{"formula": "ScNbO4", "sg": "C2/c", "xc": "r²SCAN", "energy relative to the P-4m2 phase [meV atom⁻¹]": -112.4}